Simulation summary

Formula; Symmetry; Case; Method; Remark; Relative total energy (Pnma phase taken as zero) [meV per atom]
cubic SrZrO3; Pm-3m; -; DFT-PBEsol; -; 54.75
NiSi; Fm3̄m, cubic; -; DFT (LDA); doubtful: it includes the strain energy of another functional's geometry; 564.2
GeF₂; P2₁2₁2₁, orthorhombic; -; DFT-PBE; doubtful: it includes the strain energy of another functional's geometry; -15.53
CoP; P6₃/mmc, hexagonal; -; PET-OMat-S (machine-learned potential); -; 96.84
rutile TiO2; P42/mnm; -; GFN1-xTB (tight binding); -; -126.3
zinc-blende SnS; -; -; rVV10; -; 320.6
corundum-type Ti2O3; R-3c; -; PET-OMat-S (machine-learned potential); -; -7.83
PtSi; Pm3̄m, cubic; -; AM05; doubtful: it includes the strain energy of another functional's geometry; 422.3
fluorite-type BaCl₂; -; -; optB88-vdW; doubtful: it includes the strain energy of another functional's geometry; 19.42
Ni2In-type CaH2; P63/mmc; -; PET-MAD-S 1.6 (machine-learned potential); -; 58.42
TiSi; Cmmm, orthorhombic; Amm2 symmetry before relaxation; DFT-PBEsol; doubtful: it includes the strain energy of another functional's geometry; 233.1
GeS; F4̄3m, cubic; -; rev-vdW-DF2; -; 370.1